{"compound": "hexagonal UIr3B2", "space_group": "P6/mmm, #191", "method": "hybrid DFT (HSE06)", "D(E) averaged from about 0.4 eV below to about 0.4 eV above EF [states/eV per atom]": 0.239, "spin polarisation in the vicinity of the Fermi level [%]": 9.30, "highest spin moment of any atom [μ_B]": 2.068}
{"compound": "monoclinic Sr2CdTeO6", "space_group": "C2/m, #12", "method": "r2SCAN+D4", "ΔEf [eV/atom]": -2.22}